First-principles data

crystal & space group & system & theory & remark & highest phonon wavenumber at q = 0 (without LO–TO splitting) [cm-1] \\
\hline
monoclinic P$_4$SO$_6$ & P2$_1$/c & at 3 GPa & rVV10 & without LO-TO splitting & 902 \\
tetragonal TlSe & - & - & MACE-MPA-0 (machine-learned potential) & without LO-TO splitting & 184 \\
monoclinic TaMoCo$_2$ & P2$_1$/m & - & MACE-MPA-0 (machine-learned potential) & without LO-TO splitting & 210 \\
Cs2Cd2AsBi & P4mm & - & LDA & without LO-TO splitting & 161 \\
cubic Ti$_7$Ni & Im$\bar{3}$m & - & PET-OMat-S (machine-learned potential) & without LO-TO splitting & 234 \\
triclinic C$_6$H$_3$F$_5$O$_3$Se & P$\bar{1}$ & at 1 GPa & HSE06+D3(BJ) & without LO-TO splitting & 3432 \\
Tl2CrF6 & P-3m1 & - & CHGNet 0.3.0 (machine-learned potential) & without LO-TO splitting & 470 \\
orthorhombic C$_5$H$_3$At$_2$N & Fmm2 & - & rVV10 & without LO-TO splitting & 3121 \\
rhombohedral Zr$_4$NbN$_5$ & R$\bar{3}$m & - & PET-OMat-S (machine-learned potential) & without LO-TO splitting & 505 \\
tetragonal TiCoCu & I4mm & - & EAM (force field) & doubtful: it relaxed to a cell whose proportions differ from the given one's by over 8%; without LO-TO splitting & 277 \\
YIrIn & C2/m & - & HSE06 & without LO-TO splitting & 194 \\
orthorhombic CuInTe$_2$ & Pmn2$_1$ & - & PET-MAD-S 1.6 (machine-learned potential) & without LO-TO splitting & 186 \\